## Ba2Mg2Sb2O [P6_3/mmc]
hybrid DFT (HSE06) results
calculated lowest direct bandgap: 2.032 eV

## Mg3Zn4O7 [R3m], +1% biaxial strain in the (0001) plane
DFT (r2SCAN) results
calculated lowest direct bandgap: 1.745 eV

## BaFeSeO6 [P312]
PBEsol+U results
lowest Γ-point phonon frequency excluding acoustic modes (imaginary reported as negative): 93.78 cm-1

## magnesium metasilicate post-perovskite [Cmcm]
WC results
calculated lowest direct bandgap: 4.789 eV
lab value: MgSiO3 (enstatite, Pbca): band gap 8.8 eV (300 K, normal-incidence specular reflectance)

## GaIn3As4 [P2/m], at 1.5 GPa
r2SCAN+SOC results
N(E) within ~0.2 eV of E_F: 0.353 states/eV per atom

## LiBSiO4 [I-4]
DFT (r2SCAN) results
E_f: -2.8 eV/atom

## Hf3ON [R3m], at the lattice parameters of Hf3CN
DFT (r2SCAN) results
average nearest-neighbour interatomic distance: 2.286 Å
⟨d⟩ from the O site to its 6 NNs: 2.334 Å

## Nb4Rh4Sn3Sb [P-43m], +1% equibiaxial strain in (111), other strain components zero
r2SCAN+SOC results
calculated VBM–CBM gap: 0.0 eV

## Sr2La2O2S3 [C2/m]
DFT-PBEsol results
lowest Γ-point phonon frequency excluding acoustic modes (imaginary reported as negative): 77.32 cm-1
mean high-frequency relative permittivity: 4.813
directionally averaged long-wavelength refractive index: 2.194

## La3SnO [Imm2]
MACE-MPA-0 (machine-learned potential) results
remark: without LO-TO splitting
ω_max(Γ): 286 cm-1

## Mg2GeSe4 [Fd-3m]
PET-MAD-S 1.6 (machine-learned potential) results
remark: without LO-TO splitting
ω_max(Γ): 319 cm-1

## WNb4 [C2/m]
r2SCAN+SOC results
N(E) within ~0.2 eV of E_F: 1.145 states/eV per atom